Computed values

At the DFT (r2SCAN) level, chalcopyrite AGSe (space group I-42d) (remark: no self-trapped carrier was found) shows an EST(h⁺) of 0.00 eV.
According to DFT (r2SCAN), CuMgInTe3 (space group Cm) (remark: no self-trapped carrier was found) has an EST(h⁺) of 0.00 eV.
At the DFT (r2SCAN) level, chalcopyrite copper gallium disulfide (remark: no self-trapped carrier was found) shows an EST(h⁺) of 0.00 eV.
According to DFT (r2SCAN), CuZn2GaSe4 (space group I-4) (remark: no self-trapped carrier was found) has an EST(h⁺) of 0.00 eV.
At the DFT (r2SCAN) level, Zn3BeS4 (space group R3m) (remark: no self-trapped carrier was found) shows an EST(h⁺) of 0.00 eV.
At the DFT (r2SCAN) level, AgSbSe (space group Pnma) (remark: no self-trapped carrier was found) shows an EST(h⁺) of 0.00 eV.
At the r2SCAN+rVV10 level, SrBi2Te4 (space group R-3m) (remark: no self-trapped carrier was found) shows an EST(h⁺) of 0.00 eV.
According to r2SCAN+rVV10, AsSe2 (space group C2/m) (remark: no self-trapped carrier was found) has an EST(h⁺) of 0.00 eV.
According to r2SCAN+rVV10, Zn2VN3 (space group Cmc21) (remark: no self-trapped carrier was found) has an EST(h⁺) of 0.00 eV.
At the DFT (r2SCAN) level, enargite-type copper thiophosphate (remark: no self-trapped carrier was found) shows an EST(h⁺) of 0.00 eV.
According to DFT (r2SCAN), hexagonal delafossite copper scandium oxide (remark: no self-trapped carrier was found) has an EST(h⁺) of 0.00 eV.
According to DFT (r2SCAN), Li3CuMg8In4S16 (space group Cm) has an EST(h⁺) of 0.27 eV and a position of the hole polaron level relative to the valence band edge of 0.58 eV.
According to DFT (r2SCAN), MgPtO3 (space group R3c) (remark: no self-trapped carrier was found) has an EST(h⁺) of 0.00 eV.
At the r2SCAN+rVV10 level, Mg4ZnSe5 (space group R3m) (remark: no self-trapped carrier was found) shows an EST(h⁺) of 0.00 eV.
At the DFT (r2SCAN) level, CaZnOS (calcium zinc oxysulfide) (space group P63mc) (remark: no self-trapped carrier was found) shows an EST(h⁺) of 0.00 eV.
At the DFT (r2SCAN) level, MgCdGe2P4 (space group I-4) (remark: no self-trapped carrier was found) shows an EST(h⁺) of 0.00 eV.